A neutral Rh vacancy (site 1 of 3) in Ag1 As3 La2 Rh4 (P-4m2) (30-atom cell, from the pure elements) was studied in r²SCAN, where its E_form equals 1.27 eV.
Al19 Ga3 In2 Sb24 (P31m) (middle pair) was studied in HSE, where its length of lattice vector a equals 7.565 Å, its cell parameter along the c axis equals 28.77 Å and its shortest In···In pair distance d_min equals 7.196 Å.
Au-site Co (site 2 of 2) in Au1 Cs1 F4 (C2/m) (1 in 4) was studied in r²SCAN, where its length of lattice vector a equals 8.496 Å, its b-axis lattice constant equals 12.68 Å, its cell parameter along the c axis equals 5.376 Å, its average nearest-neighbor distance at the 4-coordinate dopant site equals 1.817 Å and its lattice volume change on a per-atom basis equals -1.186 %.
Within GGA-PBEsol, the (1 0 0) surface of Co1 Cr1 Pt2 (I4/mmm) (3.7 Å film) (remark: not the ground state) is found to have a mean density of states in a window of roughly ±0.2 eV centred on EF of 1.599 states/eV per atom, a spin polarization P close to the Fermi level of 4.75 % and a largest atomic spin magnetic moment of 2.496 μB.
Within GGA-PBEsol, Ge1 Ni1 Si1 Y1 (Cmcm) is found to have a mean density of states in a window of roughly ±0.2 eV centred on EF of 0.365 states/eV per atom.
Within HISS, a sheet of PtS2Cl2 (C2/m) (3 layers) is found to have a calculated direct gap Eg,dir of 1.793 eV.
Within r2SCAN+D3(BJ), a neutral Ga vacancy (site 2 of 3) in Al1 Ga3 Se4 (P6_3mc) (48-atom cell, from the pure elements) is found to have an E_form of 3.06 eV.
Within GGA-PBEsol, the (10-10) surface of Pd2 Sn3 Y3 (P-62m) (6.5 Å film) (remark: doubtful) is found to have a mean density of states in a window of roughly ±0.2 eV centred on EF of 0.752 states/eV per atom.
Within DFT-LDA, a neutral Ge vacancy (site 5 of 8) in Ge4 Si1 (Cm) (50-atom cell, Ge-rich) (remark: doubtful: it includes the strain energy of another functional's geometry) is found to have an E_form of 2.86 eV.
Within r2SCAN+SOC, Sn-site Pt in hexagonal Ti3Sn (5.56% Pt) (remark: doubtful: the average over energy may be far from the value at the Fermi level itself, and can even change the other way) is found to have a mean density of states in a window of roughly ±0.4 eV centred on EF of 1.095 states/eV per atom.
Within r²SCAN, neutral antisite Cu on the Te sublattice in Cu3 Se2 Te2 V1 (Cmm2) (32-atom cell, from the pure elements) is found to have an E_form of 3.45 eV.
A neutral Rh vacancy in Ge1 Rh1 Si2 Sr1 (I4mm) (25-atom cell) was studied in r²SCAN, where its mean outward NN displacement Δr around the defect equals 0.045 Å and its maximum host-atom displacement equals 0.272 Å.
A neutral Ni vacancy (site 2 of 3) in Ni3 Pd1 Se6 (R3) (30-atom cell) was studied in GGA-PBEsol, where its mean density of states in a window of roughly ±0.4 eV centred on EF equals 0.583 states/eV per atom.
Ag4 Ti1 (Immm) was studied in LDA (VWN), where its mean density of states in a window of roughly ±0.4 eV centred on EF equals 0.580 states/eV per atom.
Within PET-OMat-S (machine-learned potential), Au1 In1 Ni2 (P6mm) (remark: without LO-TO splitting) is found to have a maximum zone-center phonon frequency (no LO-TO splitting) of 252 cm^-1.
Cr substituting for Mn (next to 6 Co and 2 Mn) in Mn4Co3 (R-3) (1 in 16) was studied in r2SCAN+rVV10 (remark: doubtful: it includes the strain energy of another functional's geometry), where its substitution energy equals -0.13 eV.